Calculated properties

| compound | symmetry | case | theory | surface energy [J/m²] |
|---|---|---|---|---|
| FeCrO3 | R3c, #161 | (11-20) facet | r2SCAN meta-GGA | 1.74 |
| Ho4NiRh3 | Pmmm, #47 | (0 0 1) facet, treated as non-magnetic | r2SCAN meta-GGA | 1.32 |
| La3Ni2Ge2 | Pbcm, #57 | (1 0 0) facet, treated as non-magnetic | DFT (PBEsol) | 0.94 |
| Cu2InSe2S | Cmc21, #36 | (3 1 0) facet | r2SCAN meta-GGA | 0.46 |
| barium zinc oxide | P3121, #152 | (02-21) facet | r2SCAN meta-GGA | 0.91 |
| La3Th3Si4 | Amm2, #38 | (0 1 1) facet | r2SCAN meta-GGA | 1.11 |
| Ca2Pd3Cu | R-3m | (12-32) surface | r2SCAN meta-GGA | 1.22 |
| YTh2Si2 | P4/mbm, #127 | (1 1 0) facet | r2SCAN meta-GGA | 1.45 |
| Mo2FeB2 | P4/mbm | (301) surface | r2SCAN meta-GGA | 3.25 |
| Ti3Nb3Sn2 | R32 | (12-32) surface | r2SCAN meta-GGA | 1.85 |
| Hf3TaGa2 | Fmm2 | (101) surface | r2SCAN meta-GGA | 2.21 |
| Cu5S4 | I-42m, #121 | (1 1 1) facet | r2SCAN meta-GGA | 0.54 |